At the HISS level, the (010) surface of K2AuCoO4 (space group Amm2) (8.8 Å film) shows a maximum spin magnetic moment on a single atom of 1.780 μB.

At the r²SCAN+D3(BJ) level, a two-dimensional crystal of ordered As2S1.5Te1.5 (space group Cm, No. 8) (1L) shows a hole conductivity effective mass (directional harmonic mean) of 0.287 m_e.

According to DFT-HSE06, the (1 1 0) CaHf4Zn5 surface (space group P4/mmm, No. 123) (slab thickness = 4.7 Å) (remark: doubtful: it includes the strain energy of another functional's geometry) has a surface energy of 1.6 J/m2.

At the DFT (LDA) level, aragonite CaCO3 (space group Pnma) shows a calculated VBM–CBM gap of 4.1 eV.

At the DFT-HSE06 level, MgCd3Te2Se2 (space group Cmm2, No. 35) shows a Hill-averaged shear modulus G_H of 15.45 GPa, a Young's modulus (Voigt–Reuss–Hill average) of 41.50 GPa, a mixing enthalpy with respect to P-43m MgCd3Te4 and P-43m MgCd3Se4 of 15.66 meV per atom, a ν (Hill average) of 0.343, a longitudinal wave velocity of the polycrystalline aggregate of 3.559 km/s and a v_t (polycrystal) of 1.738 km/s.

At the r²SCAN+D4 level, a neutral As interstitial in In4PAs2Sb (space group I-4) (32-atom cell) shows a net spin magnetization integrated over the cell of 0.926 μB and a maximum spin magnetic moment on a single atom of 0.261 μB.

At the DFT-r2SCAN level, Ag incorporated on the Cu sublattice in MgLaCu2Si2 (space group C2/m, No. 12) (1 in every 8 substituted) shows a N(E) within ~0.4 eV of E_F of 0.342 states/eV per atom.

According to DFT-PBEsol, the (1 0 0) Ag2Cu3 surface (space group P4/mmm, No. 123) (slab thickness = 9.8 Å) has a N(E) within ~0.2 eV of E_F of 0.308 states/eV per atom.

According to DFT (LDA), CdTa2O6 (space group C2/m, No. 12) has a calculated VBM–CBM gap of 3.6 eV.

According to DFT-r2SCAN, a neutral Ca interstitial in Ca6Sn2NF (space group Fm-3m) (30-atom cell) (remark: doubtful: the moment doesn't fit the electron count, so bands are partly filled on this k-mesh) has a net spin magnetization integrated over the cell of 1.556 μB and a maximum spin magnetic moment on a single atom of 0.160 μB.

According to DFT-PBEsol, the (110) surface of Sr2AuBi (space group Fm-3m) (13.9 Å film) (remark: doubtful: the gap is so narrow that the bands may be crossed or inverted) has a calculated E_g (direct) of 0.155 eV.

According to DFT-PBEsol, the (0 1 0) LuYO4 surface (space group Cm, No. 8) (slab thickness = 3.6 Å) has a surface energy of 1.3 J/m2.

At the DFT (LDA) level, neutral vanadium on the Co site in VCoSi (space group P-62m, No. 189) (supercell of 27 atoms) shows a N(E) within ~0.4 eV of E_F of 1.006 states/eV per atom, a net spin magnetization integrated over the cell of 0.001 μB and a maximum spin magnetic moment on a single atom of 0.002 μB.

According to PET-OMat-S (machine-learned potential), Mg incorporated on the Ta sublattice in TaS2 (space group R-3m, No. 166) (1 in every 8 substituted) (remark: doubtful: it includes the strain energy of another functional's geometry) has an energy of substitution of 0.6 eV.

At the DFT-HSE06 level, V3CrRh20 (space group Fmm2, No. 42) shows a N(E) within ~0.4 eV of E_F of 0.824 states/eV per atom and a mixing enthalpy with respect to P-62m CrRh5 and P-62m VRh5 of -3.615 meV per atom.

According to DFT-HSE06, In3GaAl4P8 (space group P3m1, No. 156) has a calculated largest eigenvalue gap in the neighborhood of the Fermi level of 1.665 eV and a calculated HOMO-LUMO gap of 1.665 eV.

According to DFT-HSE06, the (11-20) AuCuSn2 surface (space group R-3, No. 148) (slab thickness = 7.3 Å) has a work function φ of 4.3 eV.

According to DFT-HSE06, a neutral Ag vacancy defect in Ag3PO4 (space group R3c, No. 161) (supercell of 32 atoms) has a calculated largest eigenvalue gap in the neighborhood of the Fermi level of 2.216 eV and a calculated HOMO-LUMO gap of 0.000 eV.

At the DFT-PBEsol level, the (0001) Ni3Sn-type Ni3In surface (slab thickness = 8.3 Å) shows a N(E) within ~0.2 eV of E_F of 1.194 states/eV per atom, a spin polarisation in the vicinity of the Fermi level of -60.64 % and a maximum spin magnetic moment on a single atom of 0.329 μB.

According to DFT-HSE06, a neutral Ag vacancy defect (4-fold site) in Ba2Ag6As5 (space group I4/mmm, No. 139) (26-atom supercell, elemental reference states) (remark: doubtful: it includes the strain energy of another functional's geometry) has a formation energy of 0.4 eV.

According to DD-r²SCANH, a neutral Al-on-Ga antisite in In2GaAl2N5 (space group I-4m2) (50-atom cell) has a calculated largest eigenvalue gap in the neighborhood of the Fermi level of 2.499 eV and a calculated HOMO-LUMO gap of 2.499 eV.

At the HISS level, Ti4RuNi3 (space group P4/mmm) shows a N(E) within ~0.4 eV of E_F of 0.750 states/eV per atom.

At the DFT-r2SCAN level, a neutral Os vacancy in ScOsGe (space group P-62m) (27-atom cell, from the pure elements) shows a formation energy of 1.0 eV.

According to HISS, neutral Fe on the Pt site (next to 4 Fe and 8 Pt) in Fe4Pt5Ni4 (space group P-1, No. 2) (supercell of 26 atoms) (remark: doubtful: the cells may be in different spin or electronic states, so their differences needn't come from the stated change) has a N(E) within ~0.4 eV of E_F of 0.254 states/eV per atom, a spin polarisation in the vicinity of the Fermi level of -12.94 %, a net spin magnetization integrated over the cell of 41.41 μB and a maximum spin magnetic moment on a single atom of 3.650 μB.